DFT results

Q: What does r²SCAN+D3(BJ)-ATM give for K2CdSnO4 [I-4]?
A: The hole conductivity effective mass (directional harmonic mean) is 1.638 m_0.

Task: estimate the mBJ result for BaSrPH [#186] (remark: doubtful).
Answer: hole conductivity effective mass (directional harmonic mean) 2.570 m_0

Q: What does HLE17 give for KAuO2 [C2/m]?
A: The hole conductivity effective mass (directional harmonic mean) is 2.064 m_0.

Task: estimate the DFT-PBEsol result for Ga5P4As [#119].
Answer: hole conductivity effective mass (directional harmonic mean) 0.184 m_0, modulus of rigidity (Hill average) 51.04 GPa, isotropic Young's modulus in the Voigt–Reuss–Hill (VRH) scheme 126.8 GPa, elastic stiffness constant C11 159.3 GPa and elastic stiffness constant C12 29.53 GPa

Task: estimate the WC result for Ba2C2Te [#12].
Answer: hole conductivity effective mass (directional harmonic mean) 0.609 m_0

Q: What does DFT (r2SCAN) give for BaMgAg2Te2F2 [P4mm]?
A: The hole conductivity effective mass (directional harmonic mean) is 0.587 m_0.

Task: estimate the DFT (r2SCAN) result for BaMgC2O6 [#148] (remark: doubtful).
Answer: hole conductivity effective mass (directional harmonic mean) 2.784 m_0

Q: What does DFT (r2SCAN) give for Ga2In2TeS3Se2 [#1] (remark: doubtful)?
A: The hole conductivity effective mass (directional harmonic mean) is 1.204 m_0.

Q: What does DFT (r2SCAN) give for Cd2SnSSe2 [P3m1]?
A: The hole conductivity effective mass (directional harmonic mean) is 0.594 m_0.

Q: What does TASK give for Ga3AlSbAs3 [Pm]?
A: The hole conductivity effective mass (directional harmonic mean) is 0.186 m_0.

Q: What does GAM give for CsKAgSb [Ama2]?
A: The hole conductivity effective mass (directional harmonic mean) is 1.409 m_0, the highest phonon frequency at q = 0 for the cell used in the calculation is 153.4 cm⁻¹ and the ΔE_mix vs. Cmcm K2AgSb and Cmcm Cs2AgSb is 20.05 meV per atom.

Task: estimate the DFT (r2SCAN) result for Ga4InN5 [#71].
Answer: hole conductivity effective mass (directional harmonic mean) 0.616 m_0 and highest phonon frequency at q = 0 for the cell used in the calculation 653.9 cm⁻¹

Q: What does optB88-vdW give for HfZrPtSe6 [Cm]?
A: The hole conductivity effective mass (directional harmonic mean) is 0.544 m_0.

Task: estimate the MGGAC result for SrHgAsH [#156].
Answer: hole conductivity effective mass (directional harmonic mean) 0.676 m_0

Q: What does DFT (r2SCAN) give for K3NaMoWO8 [#156] (remark: doubtful)?
A: The hole conductivity effective mass (directional harmonic mean) is 3.295 m_0.

Task: estimate the DFT-PBEsol result for CsAlH4 [#216] (remark: doubtful).
Answer: hole conductivity effective mass (directional harmonic mean) 1.370 m_0